Calculated properties

Task: estimate the LAK ΔSCF on r2SCAN geometries result for a Zn atom (neighbours O at 1.95, 2.03 and 2.09 Å; H at 1.53 Å; nearest metal Zn at 2.96 Å; 1.53 Å from the defect) at an O vacancy holding one H (charge -1; as H on metal; the missing O was bonded to 2 In and 1 Zn; nearest metals In at 1.6 Å, In at 1.8 Å, Zn at 2.2 Å, Zn at 2.6 Å and In at 3.4 Å) in amorphous InGaZnO4 of low density (5.24 g/cm³) (remark: not checked against measurements; a learned potential made the glass; metals trap two of the electrons, and in HSE06 such forms are almost never as stable as charge +1; without the cell's charged background, about 0.2 eV higher per unit of positive charge).
Answer: core-level Zn 2p binding-energy shift (relative to its element's mean in the defect-free film) 0.17 eV